* clean Ru(0001), acetone adsorbed, 1.01 nm² supercell, gas pressure 10 Pa: transition-state theory on r²SCAN+rVV10 log10 of the equilibrium fractional coverage by the intact molecule, ignoring reactions (250 °C) -2.1
* Sc + Pd system (two neutral atoms in free space), lowest-energy electronic solution found, classical scattering integral over the repulsive part of the pair potential, energy as ECM: scalar-relativistic ωB97M-V (remark: not checked against measurements) momentum-transfer cross section (at 100 eV) 3.82 Å², momentum-transfer cross section (at 300 eV) 2.42 Å², momentum-transfer cross section (at 1000 eV) 1.35 Å², momentum-transfer cross section (at 3000 eV) 0.688 Å²
* clean a-InGaZnO₄ slab, surface Zn atom (bonded to 3 O, and to F of the adsorbate; 1.5 Å below the adsorbate-free surface's top heavy atom) beside reacted HF (split into F (on In and Zn) and H (on O)), coverage 0.86 × 10¹⁴ cm⁻²: HSE06 ΔSCF on r²SCAN+rVV10 geometries (remark: its lab check passed, but had no case like this; one small patch, and a learned potential made the glass; its calibration, in a metal, may not carry over; other products may be lower) core-level Zn 2p3/2 binding energy (from the vacuum level of the adsorbate-free surface, calibrated to one measured line) 1028.11 eV
* molybdenum interstitial in amorphous SiO₂, ensemble mean over amorphous models, lowest-energy site in each: DD-PBE0 on r²SCAN geometries (remark: not checked against measurements; a learned potential made the glass) transition level above valence band (+3/+2) 2.44 eV
* amorphous indium gallium zinc oxide with an atomic ratio of In:Ga:Zn = 2:1:2, O atom (bonded to 1 In, 1 Ga and 1 Zn; 2.60 Å from the defect) at an O vacancy (charge +2; the missing O was bonded to 1 In and 2 Ga; nearest metals Ga at 2.6 Å, In at 2.7 Å, Ga at 2.8 Å, Zn at 3.3 Å and Ga at 3.3 Å): DFT (r2SCAN) (remark: not checked against measurements; a learned potential made the glass; without the cell's charged background, about 0.2 eV higher per unit of positive charge; with the core hole its sign may differ) initial-state O 1s binding-energy shift (relative to its element's mean in the defect-free film) 0.09 eV, initial-state O 1s binding-energy shift (relative to the same atom without the defect) 0.20 eV
* β-Si3N4(0001) with 6.0 NH2 and 6.0 NH per nm², band of the antisymmetric C-H stretch of CH3 bonded to N (the highest in wavenumber of 3 such; one mode per cell) at the reacting site after the step N-H* + HfCp(NMe2)3 → N-Hf(C5H5)(NMe2)2* + HNMe2, 1.5 nm² cell: r²SCAN+rVV10 (remark: not checked against measurements; the product may have lower forms) infrared intensity (per cell, field normal to the surface) 0.4 km/mol
* the reaction CCHCCHCHCHCO* → CHCHCHCCHC* + CO* on Rh(111): harmonic transition-state theory on r²SCAN+rVV10//rev-vdW-DF2 (remark: the same calculation in rev-vdW-DF2 missed its lab check on barriers; the slab's lower magnetic state isn't used) log10 of the forward rate constant in s⁻¹ (200 °C) 5.6, log10 of the forward rate constant in s⁻¹ (300 °C) 7.0, log10 of the forward rate constant in s⁻¹ (400 °C) 8.1, log10 of the backward rate constant in s⁻¹ (300 °C, per site at unit coverages) 1.1
* Sn monomer on Ti(0001), no chemical reaction with the support: DFT (PBEsol) (remark: the same calculation in r2SCAN+rVV10 missed its lab check; the program warned about an electronic state; the slab's magnetism may be an artefact) binding energy against the free atom (positive if bound) 4.56 eV